Simulation summary

At the DFT-PBEsol level, the band of the O-H stretch of hydrogen-bonded OH bonded to Si (the higher in wavenumber of 2 such; 2 modes per cell) at the reacting site before the step O-H* + HfCl4 → O-HfCl3* + HCl on α-quartz SiO2(0001) with 9.7 geminal silanols per nm² (1.4 nm² cell) shows a mean length of the stretching bonds of 0.991 Å. At the DFT-r2SCAN level, an O atom (bonded to 2 Ga; 3.53 Å from the defect) at interstitial H (charge -1; as a hydroxyl; nearest metals Ga at 2.4 Å, In at 2.7 Å, Ga at 3.0 Å, Ga at 3.3 Å and Ga at 3.4 Å) in amorphous oxide with a metal composition of In:Ga:Zn = 1:4:1 (remark: such values missed their lab check; a learned potential made the glass; metals trap two of the electrons, and in HSE06 such forms are almost never as stable as charge +1; includes a lasting rearrangement of the glass) shows a quadrupole coupling C_Q of ¹⁷O of -5.32 MHz and a field-gradient asymmetry η of 0.61. According to harmonic transition-state theory on r2SCAN+rVV10//rev-vdW-DF2, the reaction Co(tmeda)Cl2* → Co(CH3N(CH2)CH2CH2N(CH3)CH3)Cl2* + H* on Si-terminated CoSi2(111) precovered with 8.1 H per nm² (1.49 nm² cell, tmeda: tetramethylethylenediamine) (remark: the same calculation in rev-vdW-DF2 missed its lab check on clean surfaces' barriers; the layer has a lower arrangement that the search missed; the barrier may be far too high, as the path may not begin at the reactant's lowest pose; may be too fast, as any rise to the separated fragments isn't counted) has a log10 of the reaction probability per collision from the gas (300 °C, if the layer doesn't block it) of -12.7. According to LDA on r2SCAN+rVV10 geometries, a (001)-oriented polar orthorhombic ZrO2 film (space group Pca2_1) between two short-circuited RhAl(110) electrodes (8 cation planes thick, CsCl-type RhAl strained to fit the film, abrupt single-domain model, polarization counted from cubic fluorite, polarized from bottom to top, with one O moved from the film's outermost layer into the electrode at the bottom interface, one per 80 Å², neutral cell) (remark: the same calculation in r2SCAN+rVV10 missed its lab check; the moved atom left the layer that it was put in) has an energy to move that O into the electrode of 1.11 eV. At the HSE06 on r2SCAN geometries level, an O atom (bonded to 1 Ga and 2 Zn; to 1 Ga and 3 Zn without the defect; 3.02 Å from the defect) at an O vacancy holding one H (charge +1; as H on metal; the missing O was bonded to 4 Zn; nearest metals Zn at 2.0 Å, Zn at 2.0 Å, Zn at 2.9 Å, Zn at 2.9 Å and Zn at 3.3 Å) in amorphous oxide with a metal composition of In:Ga:Zn = 1:3:6 (remark: such values missed their lab check; a learned potential made the glass) shows a quadrupole coupling C_Q of ¹⁷O of 3.59 MHz. According to PBEsol with a finer k-mesh on r2SCAN+rVV10 geometries, an MFM capacitor of tetragonal (P4mm) PbZr0.5Ti0.5O3 (001) with its Co-terminated CoAl(001) top and bottom electrodes shorted (16 cation planes thick, ending in (Zr,Ti)O2 below and PbO above, ordered alloy, CsCl-type CoAl strained to fit the film, abrupt single-domain model, polarized toward the top interface) (remark: the same calculation in HSE06 missed its lab check; sensitive to spin) has an electron barrier (interface that the polarization points away from) of 1.15 eV, an electron barrier (interface that the polarization points toward) of 0.32 eV, a hole barrier (interface that the polarization points away from) of 1.26 eV and a hole barrier (interface that the polarization points toward) of 2.09 eV. At the r2SCAN+rVV10 level, the etch step ClF3(g) → ClF2 (on 1 As and 1 In) + F (on 1 In) (ClF3 breaking its Cl-F bond) on bare InAs(110) slab (1.57 nm² supercell) (remark: not checked against measurements) shows a reaction energy (from the separated reactants to the product) of -3.78 eV. At the DFT-HSE06 level, the vacancy-indium pair (VGa–InGa) in β-gallium oxide (space group C2/m) (charge -2, spin 1/2, on the Ga site with 4 O at a mean 1.84 Å and the Ga site with 6 O at a mean 2.00 Å, about Cs symmetry, nucleus: O with 2 Ga at 1.97 to 1.98 Å, with the most spin) shows an isotropic ¹⁷O hyperfine coupling a of -46.7 MHz, an axial ¹⁷O hyperfine coupling b (A∥ = a + 2b) of -135 MHz, a quadrupole coupling eQVzz/h of ¹⁷O of -14.7 MHz, a field-gradient asymmetry η of 0.31, a net spin on the atom (in its Voronoi cell) of 0.930 electrons and a net s spin on the atom (in its PAW sphere) of 0.013 electrons. At the DFT-HSE06 level, a vacant O site with 2 N occupying 2 adjacent O sites, near the amorphous HfO2/amorphous In2O3 interface (1.0 Å from interface 1 on the amorphous HfO2 side) (remark: one site in one model; one charge is only metastable; the defect moves or rebonds away from this site; includes a wider rearrangement of the stack; this method missed its lab check) shows a transition level above valence band of amorphous In2O3 (+1/0) of 2.36 eV. At the rev-vdW-DF2 level, bond scission in Al(CH3)2Cl* yielding Al(CH3)2* + Cl* on Al-terminated Al3Ti(110) after adsorption of an additional 17.1 Al atoms nm⁻² (1.4 nm² surface supercell) (remark: this method missed its lab check on clean surfaces' barriers; the clean surface's value is doubtful) shows an energy of the transition state less that on the clean surface, both relative to the gas of 0.55 eV. At the RPBE ΔSCF on r2SCAN+rVV10 geometries level, a C atom (in C3H7O; bonded to 3 H and C; one of 2 alike) of the adsorbed product of the step Ti(OiPr)4 → Ti(OiPr)3* + OiPr* on clean (100) surface of TiN (at a coverage of 0.86/nm²) (remark: its lab check passed, but had no case like this; not fully relaxed in its magnetic state; the product may have lower forms; a charge-transfer final state, so the main line may lie higher) shows a core-level C 1s binding energy (from the Fermi level, calibrated to one measured line) of 286.12 eV. At the PBE0-D3(BJ)//ωB97X-D3(BJ) level, the gas-phase ion-pair formation e⁻ + YCl3(py) → YCl2(py)⁺ (rearranged) + Cl⁻ + e⁻ (py: pyridine) (remark: not checked against measurements) shows a thermochemical threshold energy at 0 K of 7.26 eV. According to binary-encounter-Bethe (BEB) theory on G0W0 levels//ωB97X-D3(BJ), gaseous LiF (name: lithium fluoride) (remark: not checked against measurements) has a total electron-impact ionization cross section at 12 eV of 0.0804 Å², a total electron-impact ionization cross section at 15 eV of 0.559 Å², a total electron-impact ionization cross section at 20 eV of 1.25 Å², a total electron-impact ionization cross section at 30 eV of 2.14 Å², a total electron-impact ionization cross section at 50 eV of 2.94 Å² and a total electron-impact ionization cross section at 70 eV of 3.21 Å². At the rev-vdW-DF2 level, the reaction Al(iPr-amd)(CH3)2* → Al(iPr-amd)(CH3)* + CH3* on Al/Cu-terminated θ-CuAl2(101) (iPr-amd: N,N'-diisopropylacetamidinate) (remark: this method missed its lab check; an earlier saddle may be higher; no saddle was found on the path) shows an energy of the proposed path's top above the adsorbed reactant of 0.30 eV and an energy of the proposed path's top relative to the gas-phase reactant of -0.70 eV. At the rev-vdW-DF2//r2SCAN+rVV10 level, the ligand transfer F* + SiBr4 → Br* + SiFBr3, which hands Br to a top Sc atom (originally bonded to 5 F) on ScF3(100) at its fivefold site (1.62 nm² cell) (remark: not checked against measurements) shows an adsorption energy before reaction (negative if bound) of -0.41 eV, a reaction energy (from the separated reactants to the separated products) of -0.40 eV, a reaction energy (from the separated reactants to the adsorbed products, before desorption) of -0.64 eV and a desorption energy of the gaseous product of 0.24 eV. According to transition-state theory with Eckart tunneling on ωB97M-V//ωB97X-D3(BJ), the gas-phase ligand exchange Ru(EtCp)(dmpd) + AlCl3 → Ru(dmpd)Cl + Al(EtCp)Cl2 (dmpd: 2,4-dimethylpentadienyl) (remark: not checked against measurements; in ωB97M-V at 300 °C it's limited by the products' separation, so only an upper bound; a lower saddle may exist; the pair may be trapped as a complex) has a log10 of the reaction probability per collision (100 °C, high-pressure limit) of -26.5, a log10 of the reaction probability per collision (200 °C, high-pressure limit) of -20.5, a log10 of the reaction probability per collision (300 °C, high-pressure limit) of -16.7 and a log10 of the reaction probability per collision (400 °C, high-pressure limit) of -14.0.